[harmonic transition-state theory on r²SCAN+rVV10//rev-vdW-DF2] reaction Ru(dmpd)* → Ru(CH3C(CH)CHC(CH2)CH3)* + H* on Ru(0001), dmpd: 2,4-dimethylpentadienyl (remark: the same calculation in rev-vdW-DF2 missed its lab check on barriers): log10 of the forward rate constant in s⁻¹ (200 °C) = 10.0, log10 of the forward rate constant in s⁻¹ (300 °C) = 10.6, log10 of the forward rate constant in s⁻¹ (400 °C) = 11.0, log10 of the backward rate constant in s⁻¹ (300 °C, per site at unit coverages) = 6.5
[harmonic transition-state theory on optB88-vdW//rev-vdW-DF2] the reaction Al(CH3)3F* + MoO2F* → Al(CH3)2F* + MoO2(CH3)F* on Mo(110) (remark: the same calculation in rev-vdW-DF2 missed its lab check on barriers; close to its periodic image, so may depend on the cell's size; only an estimate, as no saddle converged): log10 of the forward rate constant in s⁻¹ (200 °C, per site at unit coverages) = 9.2, log10 of the forward rate constant in s⁻¹ (300 °C, per site at unit coverages) = 9.6, log10 of the forward rate constant in s⁻¹ (400 °C, per site at unit coverages) = 9.9